At the r²SCAN level, Ca2PI (space group R-3m) shows a net spin moment of 0.00 μ_B/atom. At the r²SCAN level, TiPdSb4 (space group I422) shows a net spin moment of 0.00 μ_B/atom.